Computed values

r2SCAN+rVV10 with HSE06 band edges predicts that Fm-3m NaCl(100) on P4/nmm LaOF(001) has a valence band lineup (NaCl measured from LaOF) of -1.38 eV and a conduction band lineup (NaCl measured from LaOF) of -1.08 eV. r2SCAN+rVV10 with HSE06 band edges predicts that the indium arsenide (110) [F-43m]/lead selenide (110) [Fm-3m] interface has a valence band lineup (InAs measured from PbSe) of -0.0904 eV and a conduction band lineup (InAs measured from PbSe) of -0.110 eV. r2SCAN+rVV10 with HSE06 band edges predicts that the zirconia(001) [P42/nmc]/silicon(100) [Fd-3m] interface, lattice match 2 has a valence band lineup (ZrO2 measured from Si) of -4.18 eV and a conduction band lineup (ZrO2 measured from Si) of 0.397 eV. Measurements on the interface of Si with ZrO2 find a valence band offset of 2.95 eV (in size, XPS) and a conduction band offset of 1.4 eV (ZrO2's edge is the higher, from valence band offset and gap, photoemission). r2SCAN+rVV10 with HSE06 band edges predicts that the rubidium fluoride (100) [Fm-3m]/Sr3Sn2O7(100) [Cmcm] interface has a valence band lineup (RbF measured from Sr3Sn2O7) of -3.02 eV and a conduction band lineup (RbF measured from Sr3Sn2O7) of 0.595 eV. r2SCAN+rVV10 with HSE06 band edges predicts that Pnma SrHfO3(010) on Amm2 BaTiO3(100) has a valence band lineup (SrHfO3 measured from BaTiO3) of -0.354 eV and a conduction band lineup (SrHfO3 measured from BaTiO3) of 1.87 eV. r2SCAN+rVV10 with HSE06 band edges predicts that the zinc telluride (110) [F-43m]/TaRuSb(110) [F-43m] interface has a valence band lineup (ZnTe measured from TaRuSb) of -0.873 eV and a conduction band lineup (ZnTe measured from TaRuSb) of -0.0858 eV. r2SCAN+rVV10 with HSE06 band edges gives the Ag2BaSnS4(001) [I222]/rubidium hexachloroplumbate (100) [Fm-3m] interface a valence band lineup (Ag2BaSnS4 measured from Rb2PbCl6) of 2.01 eV and a conduction band lineup (Ag2BaSnS4 measured from Rb2PbCl6) of 1.05 eV. r2SCAN+rVV10 with HSE06 band edges predicts that Imma Zn2SnO4(100) [spinel (110)] on I4/mmm La2O2Te(103) has a valence band lineup (Zn2SnO4 measured from La2O2Te) of -2.67 eV and a conduction band lineup (Zn2SnO4 measured from La2O2Te) of -2.47 eV. r2SCAN+rVV10 with HSE06 band edges predicts that Pm-3m BaSnO3(110) on Ia-3d Y3Al5O12(110) has a valence band lineup (BaSnO3 measured from Y3Al5O12) of 0.184 eV and a conduction band lineup (BaSnO3 measured from Y3Al5O12) of -3.48 eV. r2SCAN+rVV10 with HSE06 band edges gives the gallium(II) sulfide (0001) [P63/mmc]/chromium sulfide bromide (001) [Pmmn] interface a valence band lineup (GaS measured from CrSBr) of 0.795 eV and a conduction band lineup (GaS measured from CrSBr) of 1.34 eV. r2SCAN+rVV10 with HSE06 band edges predicts that Ia-3 Lu2O3(110) on P42/nmc HfO2(100) has a valence band lineup (Lu2O3 measured from HfO2) of 0.0830 eV and a conduction band lineup (Lu2O3 measured from HfO2) of -0.505 eV. r2SCAN+rVV10 with HSE06 band edges gives the zinc oxide (10-10) [P63mc]/aluminum niobate (001) [C2/m] interface a valence band lineup (ZnO measured from AlNbO4) of 1.19 eV and a conduction band lineup (ZnO measured from AlNbO4) of -1.40 eV. r2SCAN+rVV10 with HSE06 band edges predicts that the potassium antimonide (0001) [P63/mmc]/Ba4Ta2O9(0001) [P63/m] interface has a valence band lineup (K3Sb measured from Ba4Ta2O9) of 2.24 eV and a conduction band lineup (K3Sb measured from Ba4Ta2O9) of -2.49 eV. r2SCAN+rVV10 with HSE06 band edges predicts that the sodium tetrafluoroaluminate (010) [Cmcm]/magnesium titanate (10-14) [R-3] interface has a valence band lineup (NaAlF4 measured from MgTiO3) of -2.64 eV and a conduction band lineup (NaAlF4 measured from MgTiO3) of 1.38 eV. r2SCAN+rVV10 with HSE06 band edges gives the barium oxide (100) [Fm-3m]/gold(I) bromide (001) [P42/ncm] interface a valence band lineup (BaO measured from AuBr) of 1.12 eV and a conduction band lineup (BaO measured from AuBr) of 1.84 eV. r2SCAN+rVV10 with HSE06 band edges predicts that the rubidium fluoride (100) [Fm-3m]/barium oxide (100) [Fm-3m] interface has a valence band lineup (RbF measured from BaO) of -3.90 eV and a conduction band lineup (RbF measured from BaO) of 0.616 eV. r2SCAN+rVV10 with HSE06 band edges predicts that the silica(10-10) [P3221]/calcium fluoride (110) [Fm-3m] interface has a valence band lineup (SiO2 measured from CaF2) of 2.23 eV and a conduction band lineup (SiO2 measured from CaF2) of 0.606 eV. r2SCAN+rVV10 with HSE06 band edges predicts that the lithium zinc nitride (110) [F-43m]/magnesium heptaboride (010) [Imma] interface has a valence band lineup (LiZnN measured from MgB7) of 0.316 eV and a conduction band lineup (LiZnN measured from MgB7) of 0.0623 eV. r2SCAN+rVV10 with HSE06 band edges gives Fm-3m SrF2(111) on F-43m BeS(111)B a valence band lineup (SrF2 measured from BeS) of -4.24 eV and a conduction band lineup (SrF2 measured from BeS) of 0.755 eV. r2SCAN+rVV10 with HSE06 band edges gives the yttrium fluoride (101) [Pnma]/potassium lutetium sulfide (0001) [R-3m] interface a valence band lineup (YF3 measured from KLuS2) of -7.47 eV and a conduction band lineup (YF3 measured from KLuS2) of -0.439 eV. r2SCAN+rVV10 with HSE06 band edges gives the silica(100) [P41212]/Si2CN4(100) [Aea2] interface a valence band lineup (SiO2 measured from Si2CN4) of -1.62 eV and a conduction band lineup (SiO2 measured from Si2CN4) of 0.162 eV. r2SCAN+rVV10 with HSE06 band edges gives the indium fluoride (01-12) [R-3c]/zinc selenide (110) [F-43m] interface a valence band lineup (InF3 measured from ZnSe) of -4.62 eV and a conduction band lineup (InF3 measured from ZnSe) of -0.521 eV. r2SCAN+rVV10 with HSE06 band edges gives Fd-3m ZnGa2O4(111) on P63/mmc InGaO3(0001) a valence band lineup (ZnGa2O4 measured from InGaO3) of 0.689 eV and a conduction band lineup (ZnGa2O4 measured from InGaO3) of 1.81 eV. r2SCAN+rVV10 with HSE06 band edges gives the beryllium aluminate (101) [Pnma]/magnesium silicon nitride (010) [Pna21] interface a valence band lineup (BeAl2O4 measured from MgSiN2) of -1.34 eV and a conduction band lineup (BeAl2O4 measured from MgSiN2) of 1.47 eV. r2SCAN+rVV10 with HSE06 band edges gives the molybdenum trioxide (100) [Pnma]/La2TiO5(100) [Pnma] interface, lattice match 2 a valence band lineup (MoO3 measured from La2TiO5) of -0.0432 eV and a conduction band lineup (MoO3 measured from La2TiO5) of -1.93 eV. r2SCAN+rVV10 with HSE06 band edges gives the lithium fluoride (100) [Fm-3m]/Bi2TeO5(100) [Aem2] interface a valence band lineup (LiF measured from Bi2TeO5) of -2.90 eV and a conduction band lineup (LiF measured from Bi2TeO5) of 5.86 eV. r2SCAN+rVV10 with HSE06 band edges gives the calcium oxide (100) [Fm-3m]/lanthanum oxyselenide (0001) [P-3m1] interface a valence band lineup (CaO measured from La2O2Se) of -1.29 eV and a conduction band lineup (CaO measured from La2O2Se) of 0.760 eV. r2SCAN+rVV10 with HSE06 band edges predicts that the beryllium oxide (10-10) [P63mc]/gadolinium aluminate (110) [Pnma] interface (remark: 4f levels left out) has a valence band lineup (BeO measured from GdAlO3) of 0.562 eV and a conduction band lineup (BeO measured from GdAlO3) of 3.32 eV. r2SCAN+rVV10 with HSE06 band edges predicts that the strontium stannate (001) [Pnma]/copper gallium diselenide (110) [I-42d] interface has a valence band lineup (SrSnO3 measured from CuGaSe2) of -2.92 eV and a conduction band lineup (SrSnO3 measured from CuGaSe2) of -0.709 eV. r2SCAN+rVV10 with HSE06 band edges predicts that the germanium(111) [Fd-3m]/calcium magnesium nitride (0001) [P-3m1] interface has a valence band lineup (Ge measured from CaMg2N2) of 1.13 eV and a conduction band lineup (Ge measured from CaMg2N2) of -1.51 eV. r2SCAN+rVV10 with HSE06 band edges predicts that the zinc oxide (10-10) [P63mc]/zirconia(111) [Fm-3m] interface has a valence band lineup (ZnO measured from ZrO2) of 0.429 eV and a conduction band lineup (ZnO measured from ZrO2) of -2.04 eV. r2SCAN+rVV10 with HSE06 band edges predicts that P4/nmm LaOCl(001) on Pm-3m BaSnO3(100), fit 2 has a valence band lineup (LaOCl measured from BaSnO3) of -1.45 eV and a conduction band lineup (LaOCl measured from BaSnO3) of 1.56 eV.